{"formula": "H-terminated Ge(111)", "case": "reaction SnH4(g) + H* → SnH3* + H2(g) (exchange with a surface group; the two bonds swap partners) at a surface Ge atom, A = 1.25 nm² per surface cell", "xc": "RPBE//r2SCAN+rVV10", "remark": "not checked against measurements", "binding energy before reaction (negative if bound) [eV]": 0.11, "ΔE_rxn from the separated reactants to the separated products, at the most favourable site found [eV]": -0.40}